## AlCd2AgTe4 (space group I-42m, No. 121), (001) in-plane biaxial strain of +3%
r²SCAN results
remark: without LO-TO splitting
highest phonon wavenumber at q = 0 (without LO–TO splitting): 297 cm-1

## GaCdPt2 (space group P4/mmm, No. 123)
GGA-PBEsol results
remark: without LO-TO splitting
highest phonon wavenumber at q = 0 (without LO–TO splitting): 216 cm-1

## Cu4Ti3 (space group I4/mmm, No. 139), [001] axis strained uniaxially by +1%
GGA-PBEsol results
remark: without LO-TO splitting
highest phonon wavenumber at q = 0 (without LO–TO splitting): 319 cm-1

## GaKGe (space group P63/mmc, No. 194), constrained to the KGaSi lattice
BEEF-vdW results
remark: without LO-TO splitting
highest phonon wavenumber at q = 0 (without LO–TO splitting): 278 cm-1

## AuKRbAs (space group Ama2, No. 40)
r²SCAN results
remark: without LO-TO splitting
highest phonon wavenumber at q = 0 (without LO–TO splitting): 207 cm-1

## ordered SrSe0.8Te0.2 (space group Immm, No. 71), [001] axis strained uniaxially by +2.4%
GGA-PBEsol results
remark: without LO-TO splitting
highest phonon wavenumber at q = 0 (without LO–TO splitting): 173 cm-1

## ordered HgSn0.5Si0.5As2 (space group I-4, No. 82)
GGA-PBEsol results
remark: without LO-TO splitting
highest phonon wavenumber at q = 0 (without LO–TO splitting): 358 cm-1

## SnTi2MgSrO8 (space group Cm, No. 8)
rigid-ion Morse (force field) results
remark: without LO-TO splitting
highest phonon wavenumber at q = 0 (without LO–TO splitting): 802 cm-1

## Ba2Nb2O7 (space group C2/m)
SevenNet-l3i5 (machine-learned potential) results
remark: without LO-TO splitting
highest phonon wavenumber at q = 0 (without LO–TO splitting): 862 cm-1

## GaAgRhCa2 (space group Imm2, No. 44), constrained to the Ca2RhCuGa lattice
HSE results
remark: without LO-TO splitting
highest phonon wavenumber at q = 0 (without LO–TO splitting): 263 cm-1

## TiFeB2 (space group Amm2)
SevenNet-l3i5 (machine-learned potential) results
remark: without LO-TO splitting
highest phonon wavenumber at q = 0 (without LO–TO splitting): 743 cm-1

## Ag3Tl2BiO6 (space group C2/m), -0.8% biaxial strain in the (100) plane
GGA-PBEsol results
remark: without LO-TO splitting
highest phonon wavenumber at q = 0 (without LO–TO splitting): 534 cm-1